Computed values

Cu2HgGeSe2Te2 (Fmm2), neutral Se-on-Ge antisite, 32-atom cell, from the pure elements by DFT (r2SCAN) -> E$_{f}$ 1.63 eV
tetragonal Pt$_{2}$Sn intermetallic (I4/mmm, No. 139), (100) surface plane, d$_{slab}$ = 3.9 Å by hybrid DFT (HSE06) (remark: doubtful: it includes the strain energy of another functional's geometry) -> surface energy γ 1.40 J m⁻²
half-Heusler NiTiSb by DFT (LDA) -> density of states within about 0.4 eV of the Fermi energy 1.322 states/eV per atom
monoclinic titanium vanadium oxide TiVO$_{4}$ (P2$_{1}$/m, No. 11) by hybrid DFT (HSE06) -> calculated band-gap energy 2.74 eV